Relaxed structures from a DFT study of these cases:
- a Ga vacancy with added 3 H near the interface of pseudomorphic Al0.25Ga0.75N on GaN(0001)
- a Ga vacancy near the interface of pseudomorphic Al0.25Ga0.75N on GaN(0001)

They can include metastable forms and reference structures, such as a clean host or a free molecule. Learned potentials proposed many of the starting structures, and made any amorphous part.

A periodic cell (Al20Ga139H3N160, charge +1, net moment 1 μB), relaxed in r2SCAN:
322
Lattice="12.7344 0 0 0 11.0283 0 0 0 25.7721" pbc="T T T"
N -0.001 1.839 0.716
N 3.183 1.837 0.671
N 6.366 1.838 0.718
N 9.55 1.836 0.673
N 1.589 4.593 0.716
N 4.776 4.593 0.718
N 7.956 4.593 0.719
N 11.143 4.593 0.718
N -0.001 7.351 0.671
N 3.182 7.353 0.717
N 6.366 7.351 0.673
N 9.55 7.353 0.718
N 1.592 10.107 0.715
N 4.773 10.107 0.717
N 7.96 10.107 0.718
N 11.14 10.107 0.716
Ga 1.596 0.921 1.342
Ga 4.768 0.921 1.344
Ga 7.963 0.921 1.345
Ga 11.137 0.921 1.344
Ga 3.182 3.669 1.344
Ga 9.55 3.669 1.345
Ga 1.585 6.435 1.343
Ga 4.779 6.435 1.344
Ga 7.953 6.435 1.345
Ga 11.147 6.435 1.344
Ga -0.001 9.183 1.343
Ga 6.366 9.183 1.345
Ga -0.001 3.675 1.355
Ga 6.366 3.675 1.356
Ga 3.182 9.189 1.355
Ga 9.55 9.19 1.356
N 1.592 0.92 3.296
N 4.772 0.92 3.297
N 7.96 0.92 3.298
N 11.14 0.92 3.297
N 3.182 3.674 3.297
N 6.366 3.676 3.305
N 9.55 3.674 3.298
N 12.733 3.676 3.304
N 1.589 6.434 3.297
N 4.776 6.434 3.297
N 7.956 6.434 3.298
N 11.143 6.434 3.297
N -0.001 9.188 3.296
N 3.182 9.19 3.304
N 6.366 9.188 3.298
N 9.55 9.19 3.305
Ga -0.001 1.837 3.933
Ga 3.182 1.838 3.936
Ga 6.366 1.837 3.933
Ga 9.55 1.838 3.937
Ga 1.591 4.596 3.932
Ga 4.773 4.596 3.933
Ga 7.959 4.596 3.934
Ga 11.141 4.596 3.933
Ga -0.001 7.353 3.936
Ga 3.182 7.352 3.933
Ga 6.366 7.352 3.937
Ga 9.55 7.351 3.934
Ga 1.59 10.11 3.932
Ga 4.775 10.11 3.933
Ga 7.957 10.11 3.934
Ga 11.143 10.11 3.933
N -0.001 1.839 5.887
N 3.182 1.839 5.889
N 6.366 1.839 5.888
N 9.55 1.84 5.89
N 1.591 4.596 5.887
N 4.774 4.596 5.889
N 7.958 4.597 5.889
N 11.141 4.597 5.889
N -0.001 7.354 5.89
N 3.183 7.353 5.888
N 6.366 7.353 5.891
N 9.55 7.353 5.889
N 1.591 10.111 5.887
N 4.775 10.111 5.888
N 7.958 10.11 5.889
N 11.142 10.111 5.888
Ga 1.59 0.92 6.521
Ga 4.774 0.92 6.521
Ga 7.957 0.921 6.52
Ga 11.142 0.92 6.521
Ga -0.001 3.677 6.52
Ga 3.182 3.677 6.52
Ga 6.366 3.677 6.521
Ga 9.55 3.678 6.521
Ga 1.591 6.434 6.52
Ga 4.774 6.434 6.521
Ga 7.958 6.435 6.522
Ga 11.141 6.435 6.521
Ga -0.001 9.192 6.52
Ga 3.182 9.192 6.52
Ga 6.366 9.192 6.522
Ga 9.55 9.192 6.521
N 1.59 0.921 8.477
N 4.774 0.922 8.477
N 7.958 0.922 8.477
N 11.142 0.922 8.477
N 0 3.678 8.478
N 3.182 3.678 8.476
N 6.367 3.678 8.481
N 9.549 3.679 8.479
N 1.591 6.435 8.476
N 4.774 6.436 8.479
N 7.958 6.436 8.481
N 11.142 6.436 8.478
N 0 9.194 8.476
N 3.182 9.193 8.478
N 6.365 9.193 8.479
N 9.55 9.193 8.481
Ga 0 1.839 9.109
Ga 3.182 1.84 9.107
Ga 6.366 1.838 9.108
Ga 9.55 1.84 9.105
Ga 1.592 4.598 9.108
Ga 4.771 4.597 9.105
Ga 7.959 4.598 9.108
Ga 11.143 4.597 9.105
Ga 0.001 7.356 9.104
Ga 3.181 7.354 9.106
Ga 6.365 7.355 9.107
Ga 9.551 7.354 9.109
Ga 1.59 10.113 9.109
Ga 4.773 10.113 9.107
Ga 7.957 10.114 9.106
Ga 11.145 10.114 9.107
N 0 1.839 11.069
N 3.182 1.841 11.064
N 6.366 1.837 11.069
N 9.55 1.84 11.063
N 1.593 4.599 11.068
N 4.769 4.597 11.064
N 7.96 4.6 11.073
N 11.143 4.598 11.065
N 0.002 7.357 11.06
N 3.18 7.355 11.065
N 6.365 7.356 11.069
N 9.552 7.354 11.074
N 1.589 10.114 11.069
N 4.774 10.116 11.066
N 7.956 10.117 11.066
N 11.147 10.116 11.067
Ga 1.592 0.923 11.702
Ga 4.77 0.924 11.7
Ga 7.96 0.925 11.701
Ga 11.142 0.924 11.701
Ga 0.002 3.678 11.69
Ga 3.18 3.676 11.701
Ga 6.361 3.677 11.681
Ga 9.555 3.676 11.692
Ga 1.59 6.436 11.698
Ga 4.767 6.433 11.689
Ga 7.957 6.438 11.691
Ga 11.152 6.435 11.69
Ga 0.001 9.193 11.7
Ga 3.181 9.194 11.689
Ga 6.364 9.2 11.69
Ga 9.552 9.202 11.68
N 0 3.679 13.642
N 6.36 3.68 13.635
N 3.182 9.193 13.642
N 9.552 9.204 13.633
N 1.621 0.94 13.666
N 4.742 0.942 13.666
N 7.988 0.943 13.669
N 11.111 0.944 13.666
N 3.182 3.643 13.667
N 9.556 3.646 13.658
N 4.795 6.45 13.652
N 1.561 6.452 13.662
N 7.928 6.462 13.682
N 11.183 6.452 13.655
N -0.001 9.159 13.665
N 6.364 9.167 13.655
Ga 7.959 4.6 14.235
Al 6.345 7.365 14.207
Ga 9.571 7.367 14.221
Ga 0.002 1.842 14.278
Al 3.18 1.841 14.266
Ga 6.363 1.841 14.275
Al 9.551 1.843 14.263
Ga 1.591 4.598 14.277
Ga 4.77 4.597 14.274
Ga 11.147 4.598 14.272
Al 0.007 7.357 14.26
Ga 3.176 7.356 14.272
Ga 1.591 10.114 14.278
Ga 4.769 10.116 14.274
Ga 7.958 10.115 14.272
Ga 11.147 10.119 14.274
N 6.258 7.398 16.115
N 3.18 1.839 16.164
N 9.553 1.833 16.165
N 0.002 1.877 16.239
N 6.359 1.861 16.239
N 7.927 4.354 16.17
N 1.56 4.581 16.238
N 4.797 4.579 16.24
N 11.181 4.58 16.238
N 0.014 7.359 16.159
N 3.174 7.392 16.234
N 9.667 7.444 16.189
N 1.623 10.095 16.238
N 4.742 10.089 16.237
N 7.989 10.09 16.238
N 11.118 10.1 16.236
H 7.064 6.862 16.42
H 8.864 6.894 16.473
Ga 1.596 0.922 16.847
Ga 4.752 0.915 16.848
Ga 7.962 0.926 16.849
Ga 11.151 0.924 16.849
Al 0.009 3.673 16.843
Ga 3.17 3.664 16.848
Ga 1.587 6.437 16.846
Ga 0.007 9.188 16.846
Al 3.177 9.191 16.841
Al 6.31 3.644 16.868
Ga 9.597 3.653 16.871
Ga 4.726 6.42 16.858
Ga 11.208 6.424 16.854
Ga 6.363 9.218 16.858
Al 9.561 9.235 16.852
H 7.953 6.343 17.904
N 6.359 3.672 18.745
N 12.733 3.675 18.733
N 3.182 9.187 18.732
N 9.548 9.186 18.734
N 1.623 0.937 18.802
N 4.739 0.933 18.802
N 7.991 0.934 18.804
N 11.111 0.935 18.802
N 3.182 3.636 18.803
N 9.555 3.633 18.813
N 1.558 6.449 18.801
N 4.803 6.449 18.803
N 11.179 6.449 18.802
N -0.001 9.149 18.802
N 6.367 9.146 18.803
N 7.926 6.43 18.916
Ga 0.002 1.843 19.416
Al 3.18 1.836 19.414
Ga 6.361 1.83 19.422
Al 9.554 1.826 19.418
Ga 1.585 4.59 19.416
Ga 4.771 4.588 19.428
Ga 11.156 4.588 19.427
Al 0.007 7.353 19.416
Ga 3.174 7.361 19.419
Al 6.33 7.364 19.436
Ga 9.588 7.373 19.437
Ga 1.597 10.106 19.414
Ga 4.761 10.105 19.418
Ga 7.964 10.104 19.422
Ga 11.143 10.107 19.418
Ga 7.951 4.532 19.456
N 3.183 1.835 21.299
N 9.55 1.834 21.301
N 6.366 7.348 21.308
N 12.733 7.35 21.299
N 6.365 1.871 21.371
N 12.733 1.874 21.369
N 1.558 4.574 21.369
N 4.807 4.574 21.375
N 7.925 4.565 21.389
N 11.174 4.574 21.374
N 3.183 7.387 21.37
N 9.551 7.387 21.375
N 1.624 10.088 21.367
N 4.742 10.086 21.368
N 7.99 10.086 21.371
N 11.108 10.086 21.368
Ga 1.597 0.92 21.979
Ga 4.765 0.919 21.982
Ga 7.965 0.92 21.984
Ga 11.137 0.919 21.982
Al 0.001 3.672 21.982
Ga 3.179 3.664 21.983
Al 6.361 3.668 21.992
Ga 9.556 3.66 21.992
Ga 1.584 6.434 21.982
Ga 4.776 6.433 21.989
Ga 7.951 6.432 21.992
Ga 11.153 6.434 21.988
Ga 0 9.18 21.981
Al 3.181 9.188 21.981
Ga 6.365 9.183 21.987
Al 9.55 9.19 21.986
N 1.625 0.937 23.931
N 4.739 0.936 23.932
N 7.993 0.937 23.933
N 11.107 0.936 23.932
N 3.182 3.634 23.933
N 9.551 3.633 23.938
N -0.001 3.674 23.87
N 6.364 3.672 23.876
N 1.556 6.451 23.932
N 4.809 6.451 23.936
N 7.923 6.45 23.936
N 11.176 6.451 23.935
N 6.366 9.148 23.934
N 12.733 9.148 23.931
N 3.182 9.188 23.868
N 9.549 9.188 23.871
Ga -0.001 1.84 24.54
Al 3.182 1.836 24.548
Ga 6.365 1.838 24.543
Ga 1.586 4.591 24.541
Ga 4.776 4.59 24.544
Ga 7.953 4.589 24.544
Ga 11.147 4.59 24.544
Al 0 7.351 24.549
Ga 3.181 7.356 24.541
Ga 9.55 7.355 24.544
Ga 1.595 10.105 24.539
Ga 4.769 10.105 24.541
Ga 7.962 10.105 24.543
Ga 11.138 10.105 24.541
Al 9.55 1.834 24.551
Al 6.365 7.35 24.552

A periodic cell (Al20Ga139H3N160, charge +2), relaxed in r2SCAN:
322
Lattice="12.7344 0 0 0 11.0283 0 0 0 25.7721" pbc="T T T"
N 3.182 1.838 0.669
N 6.365 1.84 0.714
N 9.55 1.839 0.67
N 12.733 1.841 0.713
N 1.588 4.595 0.714
N 4.775 4.594 0.715
N 7.956 4.595 0.715
N 11.143 4.595 0.714
N 3.181 7.355 0.715
N 6.366 7.353 0.67
N 9.549 7.355 0.715
N 12.733 7.353 0.67
N 1.592 10.109 0.713
N 4.771 10.109 0.715
N 7.959 10.109 0.715
N 11.14 10.109 0.714
Ga 1.597 0.922 1.335
Ga 4.77 0.922 1.336
Ga 7.964 0.923 1.336
Ga 11.138 0.922 1.336
Ga 0 3.676 1.347
Ga 3.183 3.67 1.336
Ga 6.367 3.676 1.348
Ga 9.551 3.671 1.336
Ga 1.586 6.436 1.336
Ga 4.78 6.436 1.336
Ga 7.954 6.436 1.336
Ga 11.148 6.437 1.336
Ga 0 9.185 1.336
Ga 3.183 9.191 1.347
Ga 6.367 9.185 1.335
Ga 9.552 9.191 1.348
N 1.592 0.92 3.292
N 4.771 0.92 3.293
N 7.959 0.92 3.293
N 11.139 0.92 3.293
N 3.181 3.674 3.293
N 6.365 3.676 3.3
N 9.549 3.674 3.293
N 12.732 3.676 3.3
N 1.588 6.434 3.293
N 4.775 6.434 3.293
N 7.955 6.434 3.293
N 11.143 6.434 3.293
N 3.181 9.19 3.3
N 6.365 9.188 3.292
N 9.549 9.19 3.3
N 12.733 9.188 3.293
Ga 3.18 1.837 3.933
Ga 6.363 1.837 3.93
Ga 9.547 1.838 3.933
Ga 12.731 1.837 3.93
Ga 1.589 4.595 3.93
Ga 4.771 4.595 3.93
Ga 7.956 4.595 3.93
Ga 11.138 4.595 3.93
Ga 3.18 7.351 3.93
Ga 6.364 7.352 3.933
Ga 9.547 7.351 3.93
Ga 12.731 7.352 3.934
Ga 1.588 10.109 3.93
Ga 4.773 10.109 3.93
Ga 7.955 10.109 3.929
Ga 11.14 10.11 3.93
N 0.002 1.837 5.884
N 3.184 1.837 5.886
N 6.367 1.837 5.884
N 9.552 1.838 5.885
N 1.593 4.595 5.884
N 4.776 4.594 5.884
N 7.96 4.594 5.884
N 11.143 4.595 5.885
N 0.001 7.352 5.886
N 3.185 7.351 5.883
N 6.368 7.351 5.885
N 9.552 7.351 5.884
N 1.593 10.109 5.884
N 4.776 10.108 5.883
N 7.96 10.108 5.883
N 11.144 10.109 5.884
Ga 1.595 0.918 6.525
Ga 4.778 0.917 6.524
Ga 7.962 0.918 6.522
Ga 11.146 0.918 6.523
Ga 0.004 3.675 6.523
Ga 3.186 3.675 6.524
Ga 6.37 3.675 6.523
Ga 9.553 3.676 6.523
Ga 1.596 6.432 6.524
Ga 4.778 6.432 6.523
Ga 7.963 6.432 6.523
Ga 11.146 6.433 6.524
Ga 0.004 9.19 6.524
Ga 3.187 9.189 6.524
Ga 6.37 9.189 6.522
Ga 9.554 9.189 6.523
N 1.592 0.917 8.476
N 4.775 0.917 8.474
N 7.959 0.918 8.472
N 11.144 0.919 8.473
N 0.002 3.675 8.476
N 3.183 3.674 8.474
N 6.367 3.674 8.476
N 9.551 3.675 8.475
N 1.594 6.431 8.475
N 4.776 6.432 8.473
N 7.96 6.432 8.474
N 11.144 6.432 8.475
N 0.002 9.19 8.474
N 3.184 9.189 8.477
N 6.367 9.189 8.473
N 9.552 9.19 8.476
Ga 0 1.835 9.117
Ga 3.183 1.836 9.116
Ga 6.365 1.833 9.114
Ga 9.55 1.835 9.111
Ga 1.593 4.594 9.118
Ga 4.772 4.594 9.114
Ga 7.958 4.594 9.116
Ga 11.142 4.594 9.113
Ga 3.184 7.349 9.118
Ga 0.002 7.351 9.113
Ga 6.367 7.351 9.112
Ga 9.55 7.35 9.115
Ga 1.591 10.108 9.119
Ga 4.776 10.107 9.117
Ga 7.957 10.109 9.113
Ga 11.145 10.109 9.114
N 0.004 1.835 11.068
N 3.186 1.836 11.064
N 6.367 1.829 11.064
N 9.553 1.834 11.059
N 1.597 4.596 11.069
N 4.772 4.595 11.063
N 7.962 4.593 11.069
N 11.145 4.594 11.064
N 3.188 7.348 11.069
N 9.555 7.349 11.069
N 0.007 7.352 11.061
N 6.371 7.35 11.06
N 1.595 10.109 11.07
N 4.78 10.107 11.069
N 7.958 10.111 11.062
N 11.152 10.112 11.064
Ga 1.598 0.918 11.714
Ga 4.776 0.914 11.713
Ga 7.963 0.918 11.71
Ga 11.146 0.92 11.71
Ga 0.006 3.675 11.7
Ga 3.187 3.672 11.713
Ga 6.363 3.669 11.689
Ga 9.558 3.669 11.701
Ga 1.598 6.433 11.714
Ga 4.783 6.43 11.712
Ga 7.96 6.434 11.707
Ga 11.155 6.431 11.701
Ga 0.006 9.187 11.712
Ga 3.19 9.186 11.705
Ga 6.373 9.185 11.712
Ga 9.556 9.197 11.689
N 0.001 3.676 13.644
N 6.358 3.666 13.63
N 3.189 9.185 13.648
N 9.557 9.202 13.63
N 1.623 0.934 13.669
N 4.743 0.929 13.668
N 7.991 0.937 13.666
N 11.115 0.939 13.665
N 3.183 3.637 13.668
N 9.558 3.634 13.656
N 1.568 6.45 13.669
N 4.812 6.444 13.663
N 7.941 6.444 13.672
N 11.185 6.449 13.657
N 0.004 9.154 13.668
N 6.375 9.152 13.664
Ga 7.956 4.577 14.232
Ga 9.566 7.362 14.232
Ga 0.003 1.838 14.287
Al 3.184 1.834 14.277
Ga 6.362 1.829 14.283
Al 9.553 1.834 14.272
Ga 1.593 4.594 14.288
Ga 4.773 4.593 14.288
Ga 11.144 4.594 14.279
Ga 3.195 7.347 14.295
Al 6.374 7.346 14.302
Al 0.009 7.352 14.273
Ga 1.598 10.106 14.29
Ga 4.783 10.099 14.295
Ga 7.96 10.108 14.287
Ga 11.15 10.114 14.282
N 3.18 1.838 16.169
N 9.549 1.839 16.167
N 0.002 1.88 16.241
N 6.356 1.855 16.239
N 7.907 4.454 16.19
N 1.555 4.578 16.242
N 4.797 4.573 16.244
N 11.167 4.581 16.239
N 0.001 7.354 16.167
N 3.177 7.382 16.247
N 6.308 7.386 16.153
N 9.651 7.467 16.189
N 1.627 10.091 16.244
N 4.745 10.091 16.247
N 7.992 10.098 16.243
N 11.128 10.11 16.238
H 7.818 5.435 16.45
H 8.757 7.054 16.451
Ga 11.144 0.934 16.849
Al 0.001 3.677 16.845
Al 3.189 9.184 16.847
Al 9.566 9.252 16.85
Ga 1.598 0.922 16.851
Ga 4.761 0.911 16.852
Ga 7.959 0.922 16.85
Al 6.318 3.636 16.851
Ga 3.175 3.67 16.851
Ga 9.57 3.655 16.856
Ga 1.59 6.435 16.852
Ga 4.813 6.442 16.852
Ga 11.174 6.427 16.857
Ga 0.007 9.187 16.85
Ga 6.38 9.152 16.853
H 7.821 6.511 17.909
N 6.356 3.676 18.736
N 12.725 3.68 18.736
N 3.179 9.191 18.739
N 9.547 9.199 18.735
N 1.619 0.941 18.806
N 4.735 0.942 18.808
N 7.986 0.942 18.807
N 11.105 0.944 18.805
N 3.175 3.641 18.807
N 9.543 3.643 18.805
N 1.549 6.452 18.807
N 4.798 6.453 18.817
N 11.167 6.455 18.805
N 6.361 9.16 18.817
N 12.729 9.155 18.806
N 7.909 6.462 18.923
Al 3.176 1.841 19.412
Ga 6.358 1.84 19.417
Al 9.546 1.837 19.412
Ga 12.731 1.848 19.413
Ga 1.579 4.594 19.414
Ga 4.769 4.595 19.417
Ga 7.942 4.56 19.429
Ga 11.144 4.594 19.418
Ga 3.171 7.359 19.413
Al 6.317 7.38 19.448
Ga 9.572 7.384 19.429
Al 12.732 7.356 19.412
Ga 1.594 10.109 19.412
Ga 4.761 10.112 19.413
Ga 7.956 10.112 19.417
Ga 11.139 10.115 19.415
N 3.178 1.841 21.301
N 9.546 1.842 21.3
N 6.354 7.359 21.324
N 12.727 7.354 21.3
N 6.362 1.878 21.372
N 12.729 1.879 21.37
N 1.553 4.578 21.371
N 4.802 4.578 21.374
N 7.92 4.578 21.375
N 11.169 4.579 21.372
N 3.175 7.392 21.373
N 9.545 7.394 21.375
N 1.619 10.092 21.37
N 4.736 10.094 21.373
N 7.987 10.094 21.374
N 11.105 10.093 21.37
Ga 1.593 0.924 21.972
Ga 4.762 0.925 21.974
Ga 7.961 0.926 21.975
Ga 11.133 0.926 21.973
Ga 3.177 3.67 21.974
Al 6.359 3.676 21.98
Ga 9.547 3.67 21.978
Al 12.73 3.678 21.975
Ga 1.579 6.438 21.974
Ga 4.769 6.437 21.983
Ga 7.945 6.441 21.982
Ga 11.146 6.439 21.978
Al 3.178 9.192 21.974
Ga 6.36 9.193 21.983
Al 9.547 9.196 21.979
Ga 12.73 9.185 21.973
N 1.621 0.94 23.931
N 4.736 0.941 23.933
N 7.989 0.941 23.933
N 11.103 0.941 23.931
N 3.178 3.637 23.932
N 9.546 3.638 23.933
N 6.362 3.678 23.872
N 12.729 3.678 23.869
N 1.551 6.454 23.932
N 4.803 6.454 23.938
N 7.92 6.454 23.935
N 11.172 6.455 23.933
N 3.179 9.191 23.87
N 6.362 9.154 23.938
N 9.546 9.192 23.872
N 12.729 9.151 23.931
Al 3.178 1.839 24.539
Ga 6.362 1.842 24.531
Al 9.547 1.839 24.54
Ga 12.73 1.843 24.529
Ga 1.583 4.594 24.53
Ga 4.773 4.593 24.532
Ga 7.951 4.594 24.532
Ga 11.142 4.594 24.531
Ga 3.177 7.358 24.532
Al 6.361 7.354 24.541
Ga 9.547 7.358 24.532
Al 12.73 7.354 24.54
Ga 1.591 10.108 24.529
Ga 4.766 10.109 24.532
Ga 7.958 10.11 24.532
Ga 11.136 10.109 24.53

A periodic cell (Al20Ga139H3N160), relaxed in r2SCAN:
322
Lattice="12.7344 0 0 0 11.0283 0 0 0 25.7721" pbc="T T T"
N 0.002 1.841 0.713
N 3.185 1.84 0.667
N 6.369 1.841 0.714
N 9.552 1.839 0.669
N 1.592 4.596 0.713
N 4.779 4.596 0.714
N 7.959 4.596 0.715
N 11.146 4.595 0.715
N 0.003 7.354 0.669
N 3.185 7.356 0.714
N 6.369 7.354 0.669
N 9.553 7.356 0.714
N 1.595 10.11 0.713
N 4.775 10.11 0.714
N 7.962 10.11 0.715
N 11.143 10.11 0.715
Ga 1.598 0.923 1.338
Ga 4.771 0.923 1.339
Ga 7.965 0.924 1.34
Ga 11.139 0.924 1.339
Ga 3.185 3.671 1.339
Ga 9.552 3.671 1.34
Ga 1.588 6.437 1.339
Ga 4.782 6.438 1.34
Ga 7.955 6.438 1.34
Ga 11.15 6.438 1.339
Ga 0.002 9.186 1.339
Ga 6.368 9.186 1.34
Ga 0.002 3.677 1.351
Ga 6.368 3.678 1.351
Ga 3.185 9.192 1.351
Ga 9.553 9.192 1.351
N 1.593 0.92 3.293
N 4.773 0.92 3.294
N 7.96 0.921 3.294
N 11.14 0.921 3.294
N 0 3.676 3.301
N 3.183 3.674 3.294
N 6.367 3.677 3.302
N 9.55 3.674 3.294
N 1.59 6.435 3.294
N 4.777 6.435 3.294
N 7.957 6.435 3.294
N 11.144 6.435 3.294
N 0 9.189 3.294
N 3.183 9.191 3.301
N 6.366 9.188 3.294
N 9.55 9.191 3.301
Ga 0 1.837 3.932
Ga 3.183 1.838 3.935
Ga 6.367 1.838 3.932
Ga 9.551 1.838 3.935
Ga 1.592 4.596 3.932
Ga 4.774 4.596 3.932
Ga 7.96 4.596 3.932
Ga 11.142 4.596 3.932
Ga 0 7.353 3.935
Ga 3.183 7.352 3.932
Ga 6.367 7.353 3.935
Ga 9.55 7.352 3.932
Ga 1.59 10.11 3.932
Ga 4.775 10.11 3.932
Ga 7.958 10.11 3.931
Ga 11.143 10.11 3.932
N 3.181 1.837 5.887
N 6.365 1.837 5.886
N 9.549 1.837 5.888
N 12.732 1.837 5.886
N 1.59 4.595 5.886
N 4.773 4.595 5.886
N 7.957 4.595 5.886
N 11.14 4.595 5.886
N 3.181 7.351 5.886
N 6.365 7.352 5.888
N 9.549 7.351 5.885
N 12.732 7.352 5.887
N 1.589 10.109 5.886
N 4.773 10.109 5.886
N 7.957 10.108 5.886
N 11.141 10.108 5.885
Ga 1.589 0.918 6.524
Ga 4.773 0.918 6.522
Ga 7.957 0.918 6.522
Ga 11.141 0.917 6.524
Ga 3.18 3.676 6.523
Ga 6.365 3.675 6.523
Ga 9.549 3.676 6.524
Ga 12.732 3.675 6.523
Ga 1.589 6.432 6.524
Ga 4.772 6.433 6.523
Ga 7.957 6.432 6.523
Ga 11.14 6.432 6.523
Ga 3.18 9.19 6.523
Ga 6.365 9.19 6.523
Ga 9.549 9.189 6.523
Ga 12.732 9.19 6.524
N 1.587 0.917 8.477
N 4.771 0.918 8.475
N 7.955 0.917 8.474
N 11.14 0.916 8.477
N 3.178 3.674 8.476
N 6.364 3.674 8.479
N 9.547 3.674 8.477
N 12.73 3.674 8.479
N 1.586 6.431 8.477
N 4.77 6.432 8.477
N 7.955 6.431 8.477
N 11.138 6.432 8.476
N 3.177 9.189 8.478
N 6.363 9.189 8.477
N 9.547 9.188 8.477
N 12.73 9.188 8.477
Ga 3.178 1.836 9.112
Ga 6.364 1.833 9.111
Ga 9.548 1.835 9.111
Ga 12.73 1.835 9.116
Ga 1.588 4.594 9.115
Ga 4.769 4.593 9.11
Ga 7.957 4.594 9.115
Ga 11.139 4.596 9.115
Ga 9.547 7.349 9.116
Ga 3.176 7.35 9.113
Ga 6.363 7.35 9.112
Ga 12.728 7.35 9.115
Ga 1.585 10.108 9.117
Ga 4.77 10.109 9.111
Ga 7.956 10.108 9.113
Ga 11.139 10.107 9.117
N 3.177 1.836 11.065
N 6.362 1.83 11.066
N 9.548 1.831 11.062
N 12.729 1.833 11.071
N 1.588 4.595 11.07
N 4.766 4.593 11.065
N 7.957 4.593 11.071
N 11.138 4.596 11.068
N 3.173 7.348 11.067
N 9.544 7.346 11.068
N 12.725 7.349 11.066
N 6.361 7.351 11.066
N 1.581 10.108 11.072
N 4.767 10.111 11.066
N 7.954 10.109 11.065
N 11.138 10.105 11.071
Ga 1.587 0.917 11.711
Ga 4.767 0.919 11.706
Ga 7.957 0.916 11.707
Ga 11.137 0.912 11.711
Ga 3.176 3.672 11.708
Ga 6.359 3.671 11.687
Ga 9.553 3.667 11.7
Ga 12.728 3.674 11.7
Ga 1.58 6.433 11.711
Ga 4.765 6.431 11.697
Ga 7.956 6.434 11.711
Ga 11.133 6.433 11.72
Ga 3.175 9.188 11.697
Ga 6.361 9.194 11.695
Ga 9.544 9.182 11.707
Ga 12.726 9.184 11.714
N 6.356 3.667 13.634
N 12.73 3.672 13.646
N 3.175 9.188 13.645
N 9.539 9.18 13.646
N 1.618 0.934 13.67
N 4.737 0.937 13.666
N 7.985 0.934 13.668
N 11.11 0.927 13.669
N 3.179 3.639 13.668
N 9.554 3.629 13.656
N 1.551 6.449 13.67
N 4.789 6.447 13.656
N 7.912 6.443 13.672
N 11.16 6.446 13.671
N 12.725 9.149 13.673
N 6.357 9.165 13.651
Ga 7.957 4.581 14.231
Al 6.348 7.36 14.213
Al 3.177 1.838 14.271
Ga 6.363 1.832 14.281
Al 9.552 1.828 14.267
Ga 12.729 1.834 14.287
Ga 1.585 4.594 14.285
Ga 4.771 4.594 14.277
Ga 11.14 4.597 14.287
Al 12.718 7.345 14.283
Ga 3.17 7.35 14.284
Ga 1.581 10.105 14.287
Ga 4.765 10.111 14.278
Ga 7.958 10.103 14.284
Ga 11.128 10.096 14.295
Ga 9.533 7.343 14.361
N 6.277 7.424 16.114
N 3.18 1.843 16.166
N 9.559 1.82 16.163
N 0.002 1.876 16.245
N 6.366 1.87 16.241
N 7.943 4.458 16.193
N 1.565 4.578 16.243
N 4.81 4.579 16.239
N 11.179 4.575 16.244
N 0.004 7.343 16.175
N 3.188 7.387 16.243
N 1.618 10.09 16.244
N 4.731 10.104 16.238
N 7.987 10.093 16.243
N 9.554 7.394 16.26
N 11.109 10.093 16.25
H 8.089 5.436 16.445
H 7.189 7.055 16.388
Ga 1.595 0.921 16.846
Ga 4.761 0.929 16.844
Ga 7.971 0.918 16.845
Ga 11.144 0.909 16.846
Ga 9.597 3.632 16.846
Al 0.003 3.68 16.842
Ga 3.179 3.67 16.846
Al 6.346 3.659 16.849
Ga 1.579 6.439 16.846
Ga 11.096 6.457 16.84
Al 9.545 9.145 16.84
Al 3.177 9.191 16.841
Ga 6.357 9.236 16.85
Ga 12.724 9.173 16.844
Ga 4.767 6.426 16.855
H 8.111 6.533 17.908
N 0.006 3.679 18.737
N 6.372 3.681 18.735
N 3.187 9.193 18.735
N 9.555 9.197 18.747
N 1.629 0.941 18.805
N 4.745 0.943 18.803
N 7.996 0.942 18.805
N 11.116 0.943 18.807
N 3.19 3.642 18.804
N 9.559 3.636 18.802
N 1.568 6.453 18.806
N 4.817 6.456 18.805
N 11.185 6.453 18.815
N 0.003 9.153 18.807
N 6.368 9.16 18.802
N 7.947 6.464 18.915
Ga 0.005 1.848 19.41
Al 3.185 1.841 19.409
Ga 6.371 1.843 19.411
Al 9.558 1.835 19.411
Ga 1.59 4.595 19.411
Ga 4.784 4.594 19.415
Ga 7.965 4.566 19.421
Ga 11.157 4.598 19.412
Al 0.008 7.352 19.407
Ga 3.184 7.363 19.411
Al 6.35 7.375 19.425
Ga 9.603 7.388 19.447
Ga 1.597 10.108 19.408
Ga 4.767 10.113 19.412
Ga 7.973 10.109 19.413
Ga 11.143 10.112 19.409
N 3.188 1.841 21.298
N 9.555 1.841 21.3
N 0.007 7.355 21.3
N 6.372 7.356 21.305
N 0.005 1.879 21.369
N 6.371 1.88 21.368
N 1.564 4.579 21.369
N 4.813 4.58 21.37
N 7.931 4.579 21.371
N 11.18 4.578 21.371
N 3.191 7.393 21.368
N 9.563 7.397 21.394
N 1.629 10.093 21.367
N 4.747 10.094 21.369
N 7.995 10.094 21.372
N 11.115 10.095 21.371
Ga 1.602 0.925 21.972
Ga 4.772 0.927 21.974
Ga 7.969 0.927 21.975
Ga 11.142 0.926 21.974
Al 0.005 3.678 21.975
Ga 3.187 3.671 21.974
Al 6.371 3.679 21.978
Ga 9.558 3.67 21.978
Ga 1.591 6.44 21.974
Ga 4.785 6.44 21.978
Ga 7.96 6.441 21.981
Ga 11.161 6.438 21.982
Ga 0.005 9.185 21.973
Al 3.187 9.193 21.974
Ga 6.371 9.189 21.979
Al 9.557 9.199 21.984
N 1.63 0.941 23.929
N 4.744 0.942 23.93
N 7.996 0.943 23.931
N 11.111 0.943 23.93
N 3.187 3.638 23.93
N 9.554 3.638 23.932
N 0.004 3.678 23.867
N 6.37 3.679 23.868
N 1.561 6.456 23.93
N 4.814 6.456 23.932
N 7.927 6.455 23.933
N 11.183 6.455 23.936
N 0.003 9.152 23.93
N 3.187 9.192 23.866
N 6.37 9.153 23.933
N 9.554 9.196 23.874
Ga 0.004 1.845 24.533
Al 3.186 1.84 24.542
Ga 6.37 1.845 24.535
Al 9.554 1.84 24.543
Ga 1.591 4.595 24.534
Ga 4.782 4.595 24.535
Ga 7.958 4.595 24.536
Ga 11.151 4.594 24.536
Al 0.005 7.355 24.544
Ga 3.187 7.359 24.535
Al 6.37 7.355 24.545
Ga 9.556 7.36 24.535
Ga 1.599 10.109 24.533
Ga 4.774 10.11 24.535
Ga 7.965 10.111 24.537
Ga 11.144 10.111 24.535
